{"compound": "antipolar Pbca-HfO2 with 6.25% of the host cations replaced by tin", "system": "Hf30Sn2O64 SQS supercell, one configuration, matched to the polar phase's (111) plane at 0% biaxial strain, own lowest-energy orientation", "method": "r2SCAN+rVV10", "mean Bader charge of Sn [e]": 2.60, "mean Bader charge of Hf [e]": 2.73, "mean Bader charge of O [e]": -1.36}